Simulation summary

Within r²SCAN+D3(BJ), CaZnTi₄O₈ (Amm2) is found to have a volume per atom of 10.1 Å3/atom. Within DFT-r2SCAN, PbSnTeSe (Pmm2) (under uniaxial strain of -1.5% in the [100] direction, other dimensions fixed) is found to have an E(ε) − E(0) of 1.704 meV per atom and a uniaxial stress σ (positive in tension) of -1.143 GPa.